Simulation summary

Sn2SbVO6 (#38) was studied in GGA-PBE, where its density equals 4.667 g cm⁻³, its mean distance to the closest neighbouring atom equals 1.913 Å, its unit-cell parameter a equals 7.550 Å, its unit cell dimension b equals 6.107 Å, its c-axis lattice parameter equals 7.810 Å and its mean Sn-site bond distance (CN = 5) equals 2.435 Å.

WCoSr2S6 (#225) was studied in GGA-PBE, where its density equals 4.870 g cm⁻³, its mean distance to the closest neighbouring atom equals 2.530 Å, its unit-cell parameter a equals 9.407 Å and its mean Co-site bond distance (CN = 6) equals 2.324 Å.